According to r2SCAN+rVV10, the reaction GeH3* + H* → GeH2* + H2(g) (elimination from an adsorbed fragment; the group's H leaves with the other site's H, and its Ge atom bonds to that site) at two neighbouring rebonded atoms at a step's foot (Si-GeH3 and Si-H) on otherwise H-covered Si(001)-2×1 with rebonded SB steps (4.73 nm² cell) has a ZPVE correction to the activation barrier of -0.11 eV and a ZPE correction to the reaction energy, with separated products as the final state of -0.15 eV.

At the r2SCAN+rVV10 level, the reaction SiH3CH3(g) → SiH3* + CH3* (dissociative adsorption) at the two atoms of one dimer (bare Ge and bare Ge) on Si(001)-(2×1):H surface, apart from the reacting sites (lateral cell area of 2.36 nm²) shows a ZPE shift of the forward reaction barrier, from the adsorbed state of -0.01 eV, a zero-point vibrational energy (ZPVE) correction to the TS energy, relative to the separated reactants of 0.02 eV, a zero-point energy correction to the adsorption energy before reaction of 0.03 eV and a ZPE correction to the reaction energy, separated reactants → product of 0.03 eV.

At the r2SCAN+rVV10 level, the etch step (*O)3SiF + PF3(g) → (*O)2SiF2 + *OPF2 (PF3 breaking the Si-O back bond) on α-cristobalite SiO2(101) with 4.9 single silanols per nm² (1.63 nm² cell) shows a zero-point energy term ΔZPE in the reaction barrier from the adsorbed state of -0.02 eV, a zero-point vibrational energy (ZPVE) contribution to the transition state energy relative to isolated reactants of 0.00 eV, a ZPE correction to the reactant adsorption energy of 0.02 eV and a zero-point energy correction to the reaction energy relative to the separated reactants of 0.04 eV.